{"compound": "orthorhombic GaBa4Ge3", "space_group": "Pmm2, No. 25", "method": "r²SCAN", "field gradient Vzz (Ga) [×10²¹ V/m²]": -2.76, "field gradient's asymmetry (Ga)": 0.51, "quadrupole coupling size (Ga) [MHz]": 11.4, "highest NQR line (Ga) [MHz]": 5.94}